Computed values

CaO, -1.6% uniaxial strain parallel to [110] | r2SCAN meta-GGA | static dielectric constant κ 13.7; vs observed: unstrained CaO (NaCl type, Fm-3m): static permittivity 12
Sc$_{2}$AsTe (P6$_{3}$/mmc), under biaxial strain of -1% in the (0001) plane | DFT (PBEsol) (remark: without LO-TO splitting) | maximum zone-center phonon frequency (no LO-TO splitting) 269 cm⁻¹
Ca$_{2}$CuZn$_{3}$ (R$\bar{3}$m) | vdW-DF-C09 | formation energy -0.25 eV per atom
Ba$_{2}$AuAl$_{2}$ (R$\bar{3}$m) | optB88-vdW | average volume per atom 35.0 Å³/atom
ordered In$_{0.6}$Al$_{0.4}$As (R3m), +3% uniaxial strain parallel to [0001] | DFT (PBEsol) (remark: without LO-TO splitting) | maximum zone-center phonon frequency (no LO-TO splitting) 344 cm⁻¹
Ga2Al2P3Sb (R3m) | MACE-MPA-0 (machine-learned potential) | Hill shear modulus 34.81 GPa | Hill-averaged Young's modulus 90.29 GPa | elastic constant C$_{11}$ 123.2 GPa | elastic constant C$_{12}$ 49.72 GPa | elastic constant C$_{13}$ 45.08 GPa | elastic constant C$_{33}$ 141.8 GPa
CoAsO$_{4}$ (C2/m) | r2SCAN+rVV10 (remark: doubtful) | directional harmonic mean hole mass ⟨1/m$_{h}$*⟩⁻¹ 4.018 m_0
TiPtCuAl (F$\bar{4}$3m), in the unit cell of TiNiCuAl | r2SCAN meta-GGA | N(E) within ~0.2 eV of E$_{F}$ 0.300 states/eV per atom | average band velocity magnitude at E$_{F}$ 2.578 10⁵ m/s | isotropically averaged Drude plasma energy 1.503 eV | orientation-averaged ρλ product 45.51 10⁻¹⁶ Ω m²